First-principles data

Calculations on the aqueous cleavage of the Ge-O bond of Ge(OH)3-OGe(OH)3 (a cluster model of GeO2) by water (4 further explicit waters, in pure water, associative path) with ωB97M-V/SMD//B3LYP-D4 (remark: this method missed its lab check) yield a free energy of activation ΔG_act (25 °C, max. rise from reactants or any prior minimum) of 51.6 kJ/mol and a log10 of the Eyring rate constant per bond (s⁻¹) in pure water at 25 °C of 3.8.